Al2PAs (space group R3m, No. 160), +4.5% biaxial strain in the (0001) plane / RPBE / total energy per atom referenced to zero strain: 42.17 meV/atom / mean in-plane normal stress in the tension-positive convention: 6.168 GPa
RuPdSi4 (space group R-3m, No. 166), +1% biaxial strain in the (0001) plane, other dimensions held / MACE-MPA-0 (machine-learned potential) (remark: doubtful: it relaxed to a cell whose proportions differ from the given one's by over 8%) / total energy per atom referenced to zero strain: 3.119 meV/atom / mean in-plane normal stress in the tension-positive convention: 3.093 GPa
Sn7Si5 (space group P3m1), +2.4% uniaxial strain along [11-20] / GFN1-xTB (tight binding) / total energy per atom referenced to zero strain: 1.849 meV/atom / uniaxial stress (tension positive): 0.989 GPa
K6Si2O7 (space group P2_1/c, No. 14), +1.6% uniaxial strain along [010] / PET-OMAD-S (machine-learned potential) / total energy per atom referenced to zero strain: 0.756 meV/atom / uniaxial stress (tension positive): 0.867 GPa
Ba2ZrTiO6 (space group P4/mmm), +3% uniaxial strain along [110] / GGA-PBEsol / total energy per atom referenced to zero strain: 9.269 meV/atom / uniaxial stress (tension positive): 7.181 GPa
WS2 (space group P6_3/mmc, No. 194), +3% uniaxial strain along [11-20], other dimensions held / GGA-PBE (remark: doubtful: it includes the strain energy of another functional's geometry) / total energy per atom referenced to zero strain: -0.919 meV/atom
Mo3WS8 (space group Imm2, No. 44), +2% biaxial strain in the (010) plane / r2SCAN+D3(BJ) / total energy per atom referenced to zero strain: 12.34 meV/atom / mean in-plane normal stress in the tension-positive convention: 5.534 GPa
La3NbO7 (space group Cmcm, No. 63), -2.4% uniaxial strain along [100] / PET-MAD-S 1.6 (machine-learned potential) / total energy per atom referenced to zero strain: 4.212 meV/atom / uniaxial stress (tension positive): -3.672 GPa
HfGeSi4N8 (space group Pm), -2.4% biaxial strain in the (001) plane / GFN1-xTB (tight binding) / total energy per atom referenced to zero strain: 11.86 meV/atom / mean in-plane normal stress in the tension-positive convention: -6.774 GPa
Nb3Br8 (space group R-3m, No. 166), +2% biaxial strain in the (0001) plane, other dimensions held / LDA / total energy per atom referenced to zero strain: 7.500 meV/atom / mean in-plane normal stress in the tension-positive convention: 2.515 GPa
Ti2SO (space group Imm2, No. 44), +1% uniaxial strain along [100] / MACE-MPA-0 (machine-learned potential) / total energy per atom referenced to zero strain: 0.899 meV/atom / uniaxial stress (tension positive): 2.118 GPa
Zn5Ge (space group R32, No. 155), +0.75% biaxial strain in the (0001) plane / PET-OMat-S (machine-learned potential) (remark: doubtful: it relaxed to a cell whose proportions differ from the given one's by over 8%) / total energy per atom referenced to zero strain: 0.294 meV/atom / mean in-plane normal stress in the tension-positive convention: 0.272 GPa